First-principles data

r2SCAN with half a core hole run on amorphous oxide with a metal composition of In:Ga:Zn = 2:2:1, O atom (neighbours In at 2.04 Å (which has 5 O), In at 2.09 Å (5 O), Zn at 2.31 Å (6 O), In at 2.37 Å (6 O)), sample 6, generated by quenching, no defect introduced, smeared by 1 eV, energy axis anchored to the peak position measured for ZnO (remark: not checked against measurements; a learned potential made the glass) finished: oxygen K-edge photoabsorption cross section at peak 1 of 3 = 0.90 Mb, O K-edge XANES peak height (absolute cross section, 2nd of 3 peaks) = 0.87 Mb, peak absorption cross section σ_peak at the oxygen K edge (3rd peak out of 3) = 0.52 Mb
r2SCAN with half a core hole run on amorphous In-Ga-O with In:Ga = 1:2, O atom (neighbours Ga at 1.81 Å (which has 4 O), Ga at 1.88 Å (5 O), In at 2.14 Å (6 O)), sample 6, generated by quenching, no defect introduced, smeared by 1 eV, energy axis anchored to the peak position measured for ZnO (remark: not checked against measurements; a learned potential made the glass) finished: oxygen K-edge photoabsorption cross section at peak 1 of 4 = 1.16 Mb, O K-edge XANES peak height (absolute cross section, 2nd of 4 peaks) = 0.78 Mb, peak absorption cross section σ_peak at the oxygen K edge (3rd peak out of 4) = 0.90 Mb, oxygen K-edge X-ray absorption cross section at peak 4 of 4 = 0.53 Mb
r2SCAN with half a core hole run on amorphous Ga-Zn oxide (Ga:Zn = 1:2), O atom (neighbours Ga at 1.89 Å (which has 4 O), Ga at 1.92 Å (4 O), Zn at 2.04 Å (4 O), Zn at 2.06 Å (4 O)), defect-free, quenched sample 3, 1 eV broadening, energy scale calibrated to ZnO's measured peak (remark: not checked against measurements; a learned potential made the glass) finished: O K-edge peak absorption cross section (single peak) = 1.68 Mb
LAK with a full core hole on r2SCAN geometries run on reduced-density amorphous InGaZnO4 (ρ = 4.75 g cm⁻³), O atom (neighbours Ga at 1.86 Å (which has 4 O), In at 2.11 Å (5 O), In at 2.14 Å (4 O)), sample 7, generated by quenching, no defect introduced, smeared by 1 eV, energy axis anchored to the peak position measured for ZnO (remark: not checked against measurements; a learned potential made the glass) finished: oxygen K-edge photoabsorption cross section at peak 1 of 2 = 0.96 Mb, O K-edge XANES peak height (absolute cross section, 2nd of 2 peaks) = 0.90 Mb
r2SCAN with a full core hole run on amorphous In-Ga oxide (In:Ga = 1:5), O atom (neighbours Ga at 1.85 Å (which has 5 O), Ga at 1.87 Å (4 O), In at 2.16 Å (5 O)), defect-free, quenched sample 6, 1 eV broadening, energy scale calibrated to ZnO's measured peak (remark: not checked against measurements; a learned potential made the glass) finished: oxygen K-edge photoabsorption cross section at peak 1 of 4 = 1.33 Mb, O K-edge XANES peak height (absolute cross section, 2nd of 4 peaks) = 1.18 Mb, peak absorption cross section σ_peak at the oxygen K edge (3rd peak out of 4) = 0.49 Mb, oxygen K-edge X-ray absorption cross section at peak 4 of 4 = 0.42 Mb
LAK with a full core hole on r2SCAN geometries run on amorphous oxide with a metal composition of In:Ga:Zn = 2:1:2, O atom (neighbours Zn at 2.01 Å (which has 4 O), In at 2.10 Å (4 O), In at 2.23 Å (5 O), In at 2.28 Å (6 O)), sample 6, generated by quenching, no defect introduced, smeared by 1 eV, energy axis anchored to the peak position measured for ZnO (remark: not checked against measurements; a learned potential made the glass) finished: oxygen K-edge photoabsorption cross section at peak 1 of 3 = 1.07 Mb, O K-edge XANES peak height (absolute cross section, 2nd of 3 peaks) = 0.71 Mb, peak absorption cross section σ_peak at the oxygen K edge (3rd peak out of 3) = 0.51 Mb
LAK with a full core hole on r2SCAN geometries run on amorphous In-Ga-Zn oxide (In:Ga:Zn = 2:1:1), O atom (neighbours Ga at 1.81 Å (which has 4 O), Zn at 1.95 Å (4 O), In at 2.04 Å (5 O)), defect-free, quenched sample 5, 1 eV broadening, energy scale calibrated to ZnO's measured peak (remark: not checked against measurements; a learned potential made the glass) finished: oxygen K-edge photoabsorption cross section at peak 1 of 4 = 0.75 Mb, O K-edge XANES peak height (absolute cross section, 2nd of 4 peaks) = 0.91 Mb, peak absorption cross section σ_peak at the oxygen K edge (3rd peak out of 4) = 0.74 Mb, oxygen K-edge X-ray absorption cross section at peak 4 of 4 = 0.55 Mb
r2SCAN with half a core hole run on amorphous In-Zn-O with In:Zn = 1:1, O atom (neighbours Zn at 1.90 Å (which has 4 O), Zn at 1.91 Å (4 O), Zn at 1.94 Å (4 O), Zn at 2.36 Å (5 O)), sample 5, generated by quenching, no defect introduced, smeared by 1 eV, energy axis anchored to the peak position measured for ZnO (remark: not checked against measurements; a learned potential made the glass) finished: oxygen K-edge photoabsorption cross section at peak 1 of 4 = 1.20 Mb, O K-edge XANES peak height (absolute cross section, 2nd of 4 peaks) = 0.86 Mb, peak absorption cross section σ_peak at the oxygen K edge (3rd peak out of 4) = 0.66 Mb, oxygen K-edge X-ray absorption cross section at peak 4 of 4 = 0.57 Mb
r2SCAN with half a core hole run on amorphous oxide with a metal composition of In:Ga:Zn = 3:1:2, O atom (neighbours Zn at 1.93 Å (which has 5 O), In at 2.12 Å (5 O), In at 2.14 Å (6 O), In at 2.36 Å (6 O)), sample 7, generated by quenching, no defect introduced, smeared by 1 eV, energy axis anchored to the peak position measured for ZnO (remark: not checked against measurements; a learned potential made the glass) finished: oxygen K-edge photoabsorption cross section at peak 1 of 4 = 1.01 Mb, O K-edge XANES peak height (absolute cross section, 2nd of 4 peaks) = 0.72 Mb, peak absorption cross section σ_peak at the oxygen K edge (3rd peak out of 4) = 1.01 Mb, oxygen K-edge X-ray absorption cross section at peak 4 of 4 = 0.39 Mb
r2SCAN with a full core hole run on amorphous oxide with a metal composition of In:Ga:Zn = 3:1:1, O atom (neighbours Ga at 1.82 Å (which has 5 O), Zn at 1.95 Å (5 O), In at 2.21 Å (6 O)), sample 7, generated by quenching, no defect introduced, smeared by 1 eV, energy axis anchored to the peak position measured for ZnO (remark: not checked against measurements; a learned potential made the glass) finished: oxygen K-edge photoabsorption cross section at peak 1 of 3 = 1.16 Mb, O K-edge XANES peak height (absolute cross section, 2nd of 3 peaks) = 0.64 Mb, peak absorption cross section σ_peak at the oxygen K edge (3rd peak out of 3) = 0.67 Mb
r2SCAN with a full core hole run on amorphous In-Zn-O with In:Zn = 2:1, O atom (neighbours Zn at 1.89 Å (which has 4 O), In at 2.11 Å (6 O), In at 2.18 Å (6 O), In at 2.27 Å (6 O)), sample 7, generated by quenching, no defect introduced, smeared by 1 eV, energy axis anchored to the peak position measured for ZnO (remark: not checked against measurements; a learned potential made the glass) finished: oxygen K-edge photoabsorption cross section at peak 1 of 3 = 0.83 Mb, O K-edge XANES peak height (absolute cross section, 2nd of 3 peaks) = 1.08 Mb, peak absorption cross section σ_peak at the oxygen K edge (3rd peak out of 3) = 0.45 Mb
r2SCAN with a full core hole run on amorphous In-Zn oxide (In:Zn = 5:1), O atom (neighbours In at 2.10 Å (which has 6 O), In at 2.19 Å (5 O), In at 2.21 Å (5 O), In at 2.27 Å (6 O)), defect-free, quenched sample 7, 1 eV broadening, energy scale calibrated to ZnO's measured peak (remark: not checked against measurements; a learned potential made the glass) finished: oxygen K-edge photoabsorption cross section at peak 1 of 3 = 1.08 Mb, O K-edge XANES peak height (absolute cross section, 2nd of 3 peaks) = 0.80 Mb, peak absorption cross section σ_peak at the oxygen K edge (3rd peak out of 3) = 0.51 Mb
LAK with a full core hole on r2SCAN geometries run on amorphous Ga-Zn-O with Ga:Zn = 1:5, O atom (neighbours Ga at 1.83 Å (which has 4 O), Zn at 1.95 Å (4 O), Zn at 2.04 Å (4 O), Zn at 2.10 Å (5 O)), sample 2, generated by quenching, no defect introduced, smeared by 1 eV, energy axis anchored to the peak position measured for ZnO (remark: not checked against measurements; a learned potential made the glass) finished: oxygen K-edge photoabsorption cross section at peak 1 of 4 = 1.07 Mb, O K-edge XANES peak height (absolute cross section, 2nd of 4 peaks) = 0.98 Mb, peak absorption cross section σ_peak at the oxygen K edge (3rd peak out of 4) = 0.57 Mb, oxygen K-edge X-ray absorption cross section at peak 4 of 4 = 0.43 Mb
r2SCAN with a full core hole run on amorphous oxide with a metal composition of In:Ga:Zn = 1:1:2, O atom (neighbours Ga at 1.85 Å (which has 4 O), Zn at 1.99 Å (3 O), Zn at 2.07 Å (3 O), Zn at 2.10 Å (4 O); 2.45 Å from the defect) at an O vacancy (charge 0; the missing O was bonded to 1 Ga and 3 Zn; nearest metals Ga at 1.4 Å, Zn at 1.7 Å, Zn at 1.7 Å, Zn at 2.3 Å and Zn at 3.3 Å), spectrum broadened by 1 eV, photon energies calibrated using the experimental ZnO peak (remark: not checked against measurements; a learned potential made the glass) finished: O K-edge peak absorption cross section (single peak) = 1.10 Mb
r2SCAN with a full core hole run on amorphous Ga-Zn-O with Ga:Zn = 2:1, O atom (neighbours Ga at 1.83 Å (which has 4 O), Ga at 1.87 Å (5 O), Zn at 1.95 Å (4 O)), sample 1, generated by quenching, no defect introduced, smeared by 1 eV, energy axis anchored to the peak position measured for ZnO (remark: not checked against measurements; a learned potential made the glass) finished: oxygen K-edge photoabsorption cross section at peak 1 of 2 = 1.17 Mb, O K-edge XANES peak height (absolute cross section, 2nd of 2 peaks) = 0.59 Mb
r2SCAN with half a core hole run on amorphous In-Ga-Zn oxide (In:Ga:Zn = 1:3:2), O atom (neighbours Ga at 1.91 Å (which has 4 O), Zn at 1.97 Å (3 O), Zn at 2.15 Å (4 O), In at 2.16 Å (5 O)), defect-free, quenched sample 8, 1 eV broadening, energy scale calibrated to ZnO's measured peak (remark: not checked against measurements; a learned potential made the glass) finished: oxygen K-edge photoabsorption cross section at peak 1 of 2 = 1.07 Mb, O K-edge XANES peak height (absolute cross section, 2nd of 2 peaks) = 0.96 Mb
r2SCAN with half a core hole run on amorphous Ga-Zn-O with Ga:Zn = 1:1, O atom (neighbours Ga at 1.88 Å (which has 5 O), Zn at 1.96 Å (5 O), Zn at 2.00 Å (4 O), Zn at 2.13 Å (5 O)), sample 3, generated by quenching, no defect introduced, smeared by 1 eV, energy axis anchored to the peak position measured for ZnO (remark: not checked against measurements; a learned potential made the glass) finished: oxygen K-edge photoabsorption cross section at peak 1 of 2 = 1.16 Mb, O K-edge XANES peak height (absolute cross section, 2nd of 2 peaks) = 1.03 Mb
r2SCAN with half a core hole run on amorphous Ga-Zn oxide (Ga:Zn = 5:1), O atom (neighbours Ga at 1.86 Å (which has 5 O), Zn at 1.96 Å (5 O), Zn at 1.97 Å (4 O), Ga at 2.14 Å (5 O)), defect-free, quenched sample 1, 1 eV broadening, energy scale calibrated to ZnO's measured peak (remark: not checked against measurements; a learned potential made the glass) finished: oxygen K-edge photoabsorption cross section at peak 1 of 4 = 1.16 Mb, O K-edge XANES peak height (absolute cross section, 2nd of 4 peaks) = 0.97 Mb, peak absorption cross section σ_peak at the oxygen K edge (3rd peak out of 4) = 0.92 Mb, oxygen K-edge X-ray absorption cross section at peak 4 of 4 = 0.88 Mb
LAK with a full core hole on r2SCAN geometries run on amorphous oxide with a metal composition of In:Ga:Zn = 1:4:1, O atom (neighbours Ga at 1.81 Å (which has 4 O), Ga at 1.92 Å (5 O), Ga at 1.97 Å (5 O)), sample 8, generated by quenching, no defect introduced, smeared by 1 eV, energy axis anchored to the peak position measured for ZnO (remark: not checked against measurements; a learned potential made the glass) finished: oxygen K-edge photoabsorption cross section at peak 1 of 2 = 1.57 Mb, O K-edge XANES peak height (absolute cross section, 2nd of 2 peaks) = 0.56 Mb
r2SCAN with a full core hole run on amorphous oxide with a metal composition of In:Ga:Zn = 5:1:3, O atom (neighbours Ga at 1.85 Å (which has 4 O), In at 2.15 Å (6 O), In at 2.20 Å (5 O)), sample 5, generated by quenching, no defect introduced, smeared by 1 eV, energy axis anchored to the peak position measured for ZnO (remark: not checked against measurements; a learned potential made the glass) finished: oxygen K-edge photoabsorption cross section at peak 1 of 2 = 0.92 Mb, O K-edge XANES peak height (absolute cross section, 2nd of 2 peaks) = 0.95 Mb
LAK with a full core hole on r2SCAN geometries run on amorphous oxide with a metal composition of In:Ga:Zn = 1:2:1, O atom (neighbours Ga at 1.83 Å (which has 4 O), In at 2.10 Å (5 O), In at 2.16 Å (5 O)), sample 7, generated by quenching, no defect introduced, smeared by 1 eV, energy axis anchored to the peak position measured for ZnO (remark: not checked against measurements; a learned potential made the glass) finished: oxygen K-edge photoabsorption cross section at peak 1 of 3 = 1.13 Mb, O K-edge XANES peak height (absolute cross section, 2nd of 3 peaks) = 0.81 Mb, peak absorption cross section σ_peak at the oxygen K edge (3rd peak out of 3) = 0.46 Mb
r2SCAN with half a core hole run on amorphous In-Ga-Zn oxide (In:Ga:Zn = 2:3:1), O atom (neighbours Ga at 1.90 Å (which has 3 O), In at 2.15 Å (6 O), In at 2.20 Å (5 O); 3.25 Å from the defect) at an O vacancy (charge 0; the missing O was bonded to 2 Ga and 1 Zn; nearest metals Ga at 1.6 Å, Ga at 1.7 Å, Zn at 2.7 Å, Ga at 3.4 Å and Zn at 3.5 Å), 1 eV broadening, energy scale calibrated to ZnO's measured peak (remark: not checked against measurements; a learned potential made the glass) finished: oxygen K-edge photoabsorption cross section at peak 1 of 3 = 0.97 Mb, O K-edge XANES peak height (absolute cross section, 2nd of 3 peaks) = 1.24 Mb, peak absorption cross section σ_peak at the oxygen K edge (3rd peak out of 3) = 0.49 Mb
r2SCAN with half a core hole run on amorphous In-Zn-O with In:Zn = 1:5, O atom (neighbours Zn at 1.88 Å (which has 4 O), Zn at 1.90 Å (4 O), Zn at 1.94 Å (4 O)), sample 6, generated by quenching, no defect introduced, smeared by 1 eV, energy axis anchored to the peak position measured for ZnO (remark: not checked against measurements; a learned potential made the glass) finished: oxygen K-edge photoabsorption cross section at peak 1 of 2 = 1.07 Mb, O K-edge XANES peak height (absolute cross section, 2nd of 2 peaks) = 0.72 Mb
r2SCAN with a full core hole run on amorphous In-Ga oxide (In:Ga = 1:1), O atom (neighbours Ga at 1.89 Å (which has 5 O), Ga at 2.00 Å (5 O), In at 2.18 Å (7 O), In at 2.29 Å (6 O)), defect-free, quenched sample 8, 1 eV broadening, energy scale calibrated to ZnO's measured peak (remark: not checked against measurements; a learned potential made the glass) finished: oxygen K-edge photoabsorption cross section at peak 1 of 3 = 1.07 Mb, O K-edge XANES peak height (absolute cross section, 2nd of 3 peaks) = 0.98 Mb, peak absorption cross section σ_peak at the oxygen K edge (3rd peak out of 3) = 0.49 Mb